formula; system; theory; remark; result
aqueous cleavage of the Ge-N bond of Ge(OH)3-NHGeH3 (a cluster model of germanium oxynitride) by HF2⁻; 3 further explicit waters, etchant at 1 mol/L, associative path; PBE0-D3(BJ)/SMD//B3LYP-D4; "this method missed its lab check; the change with temperature is unreliable"; log10(k_Eyring/s⁻¹) per bond at 80 °C with 1 mol/L etchant 7.0
[Al(C₆H₄O₂)(H₂O)₄]⁺(aq); "octahedral, singlet, ligand bound by 2 phenolic O; ligand, in any protonation state: catecholate"; B3LYP-D4/C-PCM with no outer waters; -; "O–H distance for the bond involving the most positive hydrogen atom 0.972 Å; ZPE correction 497.1 kJ mol⁻¹; aluminum coordination number (CN) 6"
SiBrI* → SiI* + Br* on the Si-terminated (101̄1) surface of hexagonal MoSi₂; -; r²SCAN+rVV10//rev-vdW-DF2; "not checked against measurements; the surface itself rearranges"; energy change of the surface reaction, each species adsorbed on its own -0.61 eV
gas-phase ion-pair formation e⁻ + GaMe(OMe)2 → GaMe(OMe)⁺ + OCH3⁻ + e⁻; -; ωB97M-V//ωB97X-D3(BJ); not checked against measurements; thermodynamic threshold (T = 0 K) 8.90 eV
hydroxylated (101) surface of α-cristobalite SiO₂, 4.9 OH nm⁻², all single silanols; "reaction Hf-O-H* + GaMe3 → Hf-O-GaMe2* + CH4 (next cycle's ligand exchange; following O-H* + HfCl4 → O-HfCl3* + HCl and then O-HfCl3* + H2O → O-HfCl2(OH)* + HCl and then O-HfCl2(OH)* + H2O → O-HfCl(OH)2* + HCl and then O-HfCl(OH)2* + H2O → O-Hf(OH)3* + HCl; the grafted Hf is bonded to one O and one OH of the surface), 1.63 nm² cell"; ωB97M-V//r²SCAN+rVV10; not checked against measurements; "precursor-state adsorption energy before reaction (negative = bound) -0.87 eV; energy of the separated products relative to the separated reactants -1.37 eV; energy of reaction from isolated reactants to isolated products, at the best site identified -1.50 eV; energy change from separated reactants to products still adsorbed on the surface -1.50 eV; energy needed to release the adsorbed product into the gas phase 0.12 eV"
bare W(110); "surface W atom (bonded to 10 W, and to Cl of the adsorbate; level with the adsorbate-free surface's top heavy atom; one of 2 alike) beside the adsorbed product of the step HfCl4 → HfCl3* + Cl*, coverage 0.88 per nm²"; r²SCAN on r²SCAN+rVV10 geometries; the product may have lower forms; "Q_Bader of W (ground state) 0.10 e; final-state partial charge on W from Bader analysis, including the charge of the core hole -0.46 e"
amorphous In-Ga-Zn oxide (In:Ga:Zn = 3:1:2); "H atom (neighbours In at 1.86 Å (which has 4 O), In at 2.01 Å (5 O); nearest O at 2.75 and 2.77 Å) at an O vacancy holding two H (charge +1; as two H on metals; the missing O was bonded to 2 In, 1 Ga and 1 Zn; nearest metals In at 2.1 Å, In at 2.1 Å, Ga at 2.3 Å, Zn at 2.8 Å and Ga at 3.3 Å)"; HSE06 on r²SCAN geometries; "a learned potential made the glass; this form is never the stable one in HSE06"; s-projected atomic spin population (PAW sphere) 0.001 electrons
amorphous InGaO_x (In/Ga = 1/2); O atom (bonded to 2 In and 2 Ga at 1.83 to 2.27 Å), defect-free, quenched sample 1; LAK on r²SCAN geometries; "such values missed their lab check; a learned potential made the glass"; ¹⁷O quadrupole coupling C_Q (eQV_zz/h) -1.52 MHz
gas-phase dissociative ionization e⁻ + i-C3F7OCH3 → CF3CF(O)CF3⁺ (rearranged) + CH3 + 2 e⁻; parent molecule: heptafluoroisopropyl methyl ether; ωB97M-V//ωB97X-D3(BJ); -; thermodynamic threshold (T = 0 K) 11.63 eV
otherwise hydrogen-covered 4H-SiC(0001̄); "reaction C2H2(g) → C2H2* (addition to dangling bonds; one C atom bonds to each site) at two neighbouring top atoms (bare C and bare C), 0.98 nm² cell"; HSE06-D3(BJ)//r²SCAN+rVV10; "r2SCAN+rVV10 missed its lab check on barriers; a spin crossing wasn't calculated; its electronic state is in doubt"; "activation energy from the adsorbed state 0.15 eV; apparent barrier referenced to separated reactants -0.13 eV; barrier for the reverse reaction 4.62 eV"
c-[C(CHC)CCCHCH]* → CCHCHC(C)CHC* on Ir(111); -; r²SCAN+rVV10//rev-vdW-DF2; "the same calculation in rev-vdW-DF2 missed its lab check; the saddle has no imaginary mode on a rigid slab; DFT didn't follow the whole path"; activation energy from the adsorbed reactant 0.16 eV
gaseous IrOF3; name: trifluorooxoiridium; CCSD(T)//ωB97X-D3(BJ); not checked against measurements; "ionization energy (adiabatic) 11.52 eV; electron affinity (vertical) 3.25 eV"